Simulation summary

Formula  System  Method  Remark  Result
amorphous In-Zn oxide (In:Zn = 5:1)  O atom (bonded to 3 In and 1 Zn; 2.98 Å from the defect) at an O vacancy with one H 2.8 Å away (charge -1; as H on metal; the missing O was bonded to 2 In and 1 Zn; the metals nearest to the vacant site are In at 1.8 Å, Zn at 1.9 Å, In at 2.5 Å, Zn at 2.7 Å and In at 3.6 Å)  DFT (r2SCAN)  such values missed their lab check; a learned potential made the glass; it may ionize in a larger cell; metals trap two of the electrons, and in HSE06 such forms are almost never as stable as charge +1  quadrupole coupling C_Q of ¹⁷O 3.69 MHz; field-gradient asymmetry η 0.37
amorphous Ga-Zn-O with Ga:Zn = 1:5  O atom (bonded to 1 Ga and 2 Zn; 3.02 Å from the defect) at an O vacancy (charge +2; the missing O was bonded to 1 Ga and 3 Zn; nearest metals Zn at 1.8 Å, Zn at 2.1 Å, Zn at 2.3 Å, Ga at 2.5 Å and Zn at 3.2 Å)  LAK on r²SCAN geometries  such values missed their lab check; a learned potential made the glass  quadrupole coupling C_Q of ¹⁷O 4.40 MHz
amorphous In-Zn-O with In:Zn = 2:1  O atom (bonded to 4 In at 2.07 to 2.34 Å), pristine, quenched model 8  DFT (r2SCAN)  such values missed their lab check; a learned potential made the glass  quadrupole coupling C_Q of ¹⁷O 2.93 MHz; field-gradient asymmetry η 0.52
amorphous In-Zn oxide (In:Zn = 1:2)  O atom (bonded to 2 In and 2 Zn; to 1 In and 3 Zn without the defect; 1.95 Å from the defect) at an O vacancy holding one H (charge -1; as H on metal; the missing O was bonded to 3 In and 2 Zn; nearest metals In at 1.8 Å, Zn at 2.1 Å, In at 2.3 Å, In at 2.8 Å and Zn at 2.9 Å)  HSE06 on r²SCAN geometries  such values missed their lab check; a learned potential made the glass; it may ionize in a larger cell; metals trap two of the electrons, and in HSE06 such forms are almost never as stable as charge +1  quadrupole coupling C_Q of ¹⁷O 1.11 MHz
a-In–Ga–Zn–O with cation ratio In:Ga:Zn = 1:2:1  O atom (bonded to 1 Ga and 3 Zn; 3.76 Å from the defect) at interstitial H (charge -1; as H on metal; nearest metals Ga at 1.6 Å, Zn at 2.1 Å, In at 2.8 Å, Zn at 3.0 Å and Zn at 3.2 Å)  LAK on r²SCAN geometries  such values missed their lab check; a learned potential made the glass; usually not the lowest form at this charge  quadrupole coupling C_Q of ¹⁷O 2.03 MHz
amorphous In-Ga-Zn oxide (In:Ga:Zn = 3:1:1)  O atom (bonded to 3 In; 2.90 Å from the defect) (the higher in coupling of 2 such) at interstitial H (charge -1; as H on metal; nearest metals In at 1.8 Å, In at 2.2 Å, In at 2.8 Å, Ga at 3.6 Å and In at 3.6 Å)  HSE06 on r²SCAN geometries  such values missed their lab check; a learned potential made the glass; the structure isn't a minimum in HSE06; usually not the lowest form at this charge; includes a lasting rearrangement of the glass  quadrupole coupling C_Q of ¹⁷O 4.96 MHz
a-In–Ga–Zn–O with cation ratio In:Ga:Zn = 3:2:1  O atom (bonded to 1 In, 1 Ga and 1 Zn at 1.82 to 2.14 Å) (the higher in coupling of 2 such), pristine, quenched model 6  DFT (r2SCAN)  such values missed their lab check; a learned potential made the glass; the sign means little, as η is near 1  quadrupole coupling C_Q of ¹⁷O 4.60 MHz; field-gradient asymmetry η 0.93
amorphous-phase InGaZnO₄  O atom (bonded to 2 In and 1 Ga; 3.48 Å from the defect) at an O vacancy with one H 4.1 Å away (charge -1; as H on metal; the missing O was bonded to 2 Ga and 1 Zn; the metals nearest to the vacant site are In at 2.0 Å, In at 2.1 Å, In at 2.4 Å, Ga at 2.8 Å and Ga at 3.5 Å)  HSE06 on r²SCAN geometries  such values missed their lab check; a learned potential made the glass; it may ionize in a larger cell; metals trap two of the electrons, and in HSE06 such forms are almost never as stable as charge +1  quadrupole coupling C_Q of ¹⁷O 5.27 MHz
a-In–Ga–Zn–O with cation ratio In:Ga:Zn = 2:1:3  O atom (bonded to 3 In and 1 Zn at 1.94 to 2.44 Å), pristine, quenched model 7  DFT (r2SCAN)  such values missed their lab check; a learned potential made the glass  quadrupole coupling C_Q of ¹⁷O 4.22 MHz; field-gradient asymmetry η 0.41
amorphous Ga-Zn-O with Ga:Zn = 1:1  O atom (bonded to 2 Ga and 1 Zn at 1.81 to 1.89 Å), pristine, quenched model 8  DFT (r2SCAN)  such values missed their lab check; a learned potential made the glass  quadrupole coupling C_Q of ¹⁷O 5.44 MHz; field-gradient asymmetry η 0.36
amorphous In-Ga oxide (In:Ga = 1:2)  O atom (bonded to 1 In and 2 Ga; 3.43 Å from the defect) at interstitial H (charge +1; as a hydroxyl; nearest metals Ga at 2.5 Å, In at 2.6 Å, Ga at 2.7 Å, Ga at 2.8 Å and In at 3.2 Å)  DFT (r2SCAN)  such values missed their lab check; a learned potential made the glass  quadrupole coupling C_Q of ¹⁷O 5.42 MHz; field-gradient asymmetry η 0.13
a-In–Ga–Zn–O with cation ratio In:Ga:Zn = 10:1:1  O atom (bonded to 3 In and 1 Zn at 2.17 to 2.44 Å), pristine, quenched model 6  DFT (r2SCAN)  such values missed their lab check; a learned potential made the glass; the sign means little, as η is near 1  quadrupole coupling C_Q of ¹⁷O -1.53 MHz; field-gradient asymmetry η 0.92